According to r2SCAN+SOC, the Ag₂AlBa(101̄0) surface [P6₃/mmc] (11.9 Å thick film) (remark: doubtful: it includes the strain energy of another functional's geometry) has a surface energy per unit area of 0.91 J m⁻².

According to PET-OMAD-S (machine-learned potential), AlSr [R3̄m] has a ΔEf of -0.19 eV/atom.